Simulation summary

formula; symmetry; method; electron band mass [m_e]
Ge1 Mg1 S1 Se3 Zn1; P1, triclinic; PBEsol; 0.19
Ga2 Mg3 O6; R3m, rhombohedral; PBEsol; 0.28